{"formula": "rhombohedral MnCoC2O6", "sg": "#148", "case": "(0001) biaxial strain, ε = -2.25%", "xc": "GGA-PBE", "cell volume per atom [Å³ per atom]": 10}
{"formula": "monoclinic ZnN4H8Br2", "sg": "#12", "xc": "r²SCAN", "remark": "doubtful", "directionally averaged hole effective mass (harmonic mean) [m_e]": 1.367}